First-principles data

With DFT (PBE), we obtain for CaCO$_{3}$ (Pnma, #62) (+1% (010) biaxial strain) (remark: doubtful) a directionally averaged hole effective mass (harmonic mean) of 2.907 mₑ. Calculations on LiCo6N4 (P-6m2) with MACE-MPA-0 (machine-learned potential) (remark: doubtful: it relaxed to a cell whose proportions differ from the given one's by over 8%; without LO-TO splitting) yield a highest phonon wavenumber at q = 0 (without LO–TO splitting) of 358 cm^-1. Calculations on Al$_{3}$BP$_{4}$ (P$\bar{4}$3m, #215) with r2SCAN+D4 yield an ε(0) of 10.0. Calculations on Ca$_{2}$PbO$_{4}$ (Pbam, #55) with SCAN yield a directionally averaged hole effective mass (harmonic mean) of 1.808 mₑ. With TPSS, we obtain for Mo2BC (I-4m2) (+2% biaxial strain in the (001) plane) a DOS near E$_{F}$ (about ±0.2 eV) of 0.471 states/eV per atom. Calculations on MgHgO2 (P3m1) with r2SCAN meta-GGA yield a cell volume per atom of 14.4 Å³ per atom. Calculations on cubic CsMnF$_{3}$ with PET-OMat-S (machine-learned potential) (remark: not the ground state) yield a polycrystalline P-wave velocity of 4.478 km/s, a polycrystalline transverse sound velocity of 2.457 km/s and a Θ$_{D}$ (elastic) of 317.1 K. Calculations on LiTa2O5 (Cmcm) with AM05 yield a cell volume per atom of 14.2 Å³ per atom.